Computed values

monoclinic HfO2, H–O complex (H_i–O_i), spin state with total moment 1 μB for defect charge +2 and 0 μB for defect charge +1, metastable form of the defect at charge +2 by DD-r2SCAN (remark: the pair isn't bound at some charges; one charge is only metastable; such values missed their lab check) -> ΔE_rel at q = +2, initial geometry q = +1 0.72 eV, Huang-Rhys parameter for charge state +2, from the relaxed geometry of charge state +1 21, ħω_eff, charge state q = +2, along the +2/+1 configuration coordinate 26 meV, ΔE_rel at q = +1, initial geometry q = +2 1.34 eV, Huang-Rhys parameter for charge state +1, from the relaxed geometry of charge state +2 41, ħω_eff, charge state q = +1, along the +2/+1 configuration coordinate 29 meV
amorphous InGaZnO4 with an amorphous SiO2 overlayer (model #2), O atom (bonded to 1 H at 0.98 Å, 1 Si at 1.67 Å and 1 Zn at 2.13 Å; bonded to the added H; 0.1 Å into the amorphous InGaZnO4 from the interface) at an O vacancy with added H (charge +3; 0.6 Å into the amorphous InGaZnO4 from the interface) in a stack by HSE06 ΔSCF (remark: atoms' shifts narrowly missed their lab check; one small model of the interface; includes a wider rearrangement of the stack; atoms move off their sites; the passivant doesn't stay bonded at the defect) -> XPS binding-energy shift of O 1s from the same atom's defect-free value 3.31 eV